DFT results

## Ti3MoC4 in R-3m, (11-20) facet, 4.6 Å slab
r²SCAN results
work function: 4.12 eV